First-principles data

LDA run on HfZrRuN3 (P21/m) (remark: doubtful: it includes the strain energy of another functional's geometry) finished: formation enthalpy = -1.4 eV per atom
LDA run on tetragonal Cr6ZnGeC2 (P4/mmm, no. 123) finished: formation enthalpy = 0.1 eV per atom
MACE-MPA-0 (machine-learned potential) run on BaPbTi2O6 (P4/mmm) finished: formation enthalpy = -2.8 eV per atom
LDA run on orthorhombic CoPt2Si6 (Immm, no. 71) (remark: doubtful: it includes the strain energy of another functional's geometry) finished: formation enthalpy = -0.6 eV per atom